First-principles data

At the r²SCAN+rVV10 level, a neutral Be atom on Ga's site in H-terminated GaN(0001)-(2×2) with N adatoms (in-plane supercell area 1.05 nm²) (remark: includes a rearrangement of the surface; the polar slab has an unscreened field) shows a Bader charge of the Be atom (in the top atomic layer (a site that bears an adatom)) of 1.73 e and a Bader charge of the Be atom (in the third atomic layer) of 1.73 e. According to DFT (r2SCAN), Hf-site Be in ferroelectric orthorhombic hafnium oxide has a Q_Bader(Be), q = 0 of 1.77 e and a Q_Bader(Be), q = -2 of 1.76 e. According to r²SCAN+rVV10, Be on W's site in 2H-WSe2 in P63/mmc has a Q_Bader(Be), q = 0 of 1.63 e, a Q_Bader(Be), q = -1 of 1.63 e and a Q_Bader(Be), q = -2 of 1.59 e.